formula & space group & case & theory & remark & result \\
\hline
SiC & P6₃mc & substitutional N on the Si site at the C core of the basal 90° Shockley partial dislocation, 4H polytype, Burgers vector 1/3⟨1-100⟩, line along ⟨11-20⟩, glide plane (0001), core structure: glide set, with the single-period reconstruction, one defect per 12.3 Å of line & dielectric-dependent r²SCAN hybrid on r²SCAN geometries & the same calculation in r2SCAN missed its lab check in Si & Eb to the dislocation (q = +1, Eb > 0 attractive) 2.35 eV \\
Si & Fd-3m & N substituting for Si at an undissociated screw dislocation, Burgers vector 1/2⟨110⟩, line along ⟨110⟩, core structure: glide set, reconstructed with a double period, one defect per 15.4 Å of line & dielectric-dependent r²SCAN hybrid on r²SCAN geometries & the same calculation in r2SCAN missed its lab check; the clean core has a lower form, which was corrected for & Eb to the dislocation (q = 0, Eb > 0 attractive) 1.59 eV \\
GaP & F-43m & As substituting for Ga at an undissociated screw dislocation, Burgers vector 1/2⟨110⟩, line along ⟨110⟩, core structure: glide set, reconstructed with a double period, one defect per 15.4 Å of line & r2SCAN meta-GGA & this method missed its lab check in Si & binding energy to the dislocation (positive = attractive) at a Fermi level 0.16 eV above the VBM 1.50 eV; binding energy to the dislocation (positive = attractive) at a Fermi level 1.38 eV above the VBM 2.08 eV \\
InP & F-43m & substitutional Fe on the In site at the In-core 30° Shockley partial, Burgers vector 1/6⟨112⟩, line along ⟨110⟩, glide plane (111), core structure: glide set, with its core atoms paired along the line, one defect per 16.7 Å of line & r2SCAN meta-GGA & this method missed its lab check in Si; includes the potential of a charged line, which depends on the cell & dislocation binding energy (positive = attractive), EF at 65% of the gap above the VBM, charge +1 at the core and -1 in the bulk 0.58 eV; Eb to the dislocation (q = -1, Eb > 0 attractive) -0.03 eV \\